[rev-vdW-DF2] SiH3Cl on Ni/Si-terminated NiSi(111) in the presence of preadsorbed chlorine (6.9 × 10¹⁴ atoms/cm²), 1.16 nm² of surface per periodic cell: Si-H bond length within the adsorbate = 1.49 Å, Si-Cl bond length within the adsorbate = 2.07 Å